Simulation summary

| formula | symmetry | system | theory | remark | substitution energy [eV] |
|---|---|---|---|---|---|
| Zn₃CdS₃Te | Cm | substitutional nitrogen impurity at the sulfur site (N_S) (site 3 of 3), 1 in 12 | DFT-LDA | doubtful: it includes the strain energy of another functional's geometry | 2.1 |
| CrN | I4/mmm | H substituting for N, 1 in 16 | GGA-PBEsol | - | 0.8 |
| GaNb₂C MAX phase | P6₃/mmc | substitutional magnesium impurity at the niobium site (Mg_Nb), 1 in 16 | HSE | - | 1.7 |
| Zn₂Hg₂SeTe₃ | P-4m2 | substitutional arsenic impurity at the tellurium site (As_Te) (next to 2 Hg and 2 Zn), 1 in 12 | PET-OMat-S (machine-learned potential) | - | 0.7 |
| ZnMgSeTe | R3m | substitutional bismuth impurity at the selenium site (Bi_Se), 1 in 16 | r²SCAN | - | 3.6 |
| Mg2HfGa5 | C2/m | Sn substituting for Ga (next to 8 Ga and 4 Hf), 1 in 20 | r²SCAN | doubtful | 0.8 |
| Zr₂FeAgF₁₁ | C2/m | substitutional lutetium impurity at the zirconium site (Lu_Zr), 1 in 4 | WC | doubtful: it includes the strain energy of another functional's geometry | -0.6 |
| IrFe₃ | P4/mmm | substitutional platinum impurity at the iridium site (Pt_Ir), 1 in 8 | r²SCAN | - | -0.1 |
| Cu2WO4 | P-1 | Be substituting for Cu (site 1 of 5), 1 in 8 | GGA-PBEsol | - | -2.2 |
| Pb₅S₂Te₃ | C2/m | substitutional selenium impurity at the tellurium site (Se_Te) (site 1 of 2), 1 in 9 | r²SCAN | - | -0.3 |
| PdSrP | P6₃/mmc | substitutional arsenic impurity at the phosphorus site (As_P), 1 in 8 | GGA-PBEsol | - | 0.2 |
| NiPtMo₆ | P4/mmm | substitutional vanadium impurity at the molybdenum site (next to 8 Mo and 4 Ni), 1 in 24 | GGA-PBEsol | - | 0.0 |
| In4Ga4SeTe7 | Pm | Al substituting for Ga (site 2 of 4), 1 in 8 | r2SCAN+D3(BJ) | - | -0.1 |
| Pd₃Ti₂ | C2/m | substitutional cadmium impurity at the titanium site (Cd_Ti), 1 in 12 | HSE | doubtful: it includes the strain energy of another functional's geometry | 0.3 |
| RbKPb2I6 | R3 | Se substituting for I (site 1 of 2), 1 in 18 | MACE-MPA-0+D3(BJ) (machine-learned potential) | - | 1.6 |
| Al₃As₂Sb | P1 | substitutional zinc impurity at the aluminum site (Zn_Al) (site 4 of 6), 1 in 12 | SevenNet-0 (machine-learned potential) | - | 0.2 |
| Ru₇Mo₃Nb₄ | P2/m | substitutional tantalum impurity at the molybdenum site (Ta_Mo) (8-fold site), 1 in 6 | GGA-PBEsol | - | -1.1 |
| MoW₃Se₈ | P-6m2 | substitutional tellurium impurity at the selenium site (Te_Se) (site 4 of 4), 1 in 24 | rev-vdW-DF2 | - | 0.8 |
| Bi₂Na₃K₃ | P3m1 | substitutional cesium impurity at the potassium site (Cs_K) (next to 4 Bi, 1 K and 6 Na), 1 in 12 | HSE | - | 0.3 |
| Pd2B | Pnnm | In substituting for Pd, 1 in 16 | GGA-PBEsol | - | 1.5 |
| BaTi2Nb2O6 | Cmmm | F substituting for O (6-fold site), 1 in 18 | WC | doubtful: it includes the strain energy of another functional's geometry | -0.3 |
| CuPdHf₆ | C2/m | substitutional silver impurity at the copper site (Ag_Cu), 1 in 4 | GGA-PBEsol | - | 0.2 |
| Sn₂ZnNa₂S₆ | Fdd2 | substitutional antimony impurity at the tin site (Sb_Sn), 1 in 8 | HSE | doubtful: it includes the strain energy of another functional's geometry | 1.6 |
| ZrPd6Ga | P4/mmm | In substituting for Pd (next to 2 Ga, 8 Pd and 2 Zr), 1 in 24 | BEEF-vdW | doubtful: it includes the strain energy of another functional's geometry | 0.2 |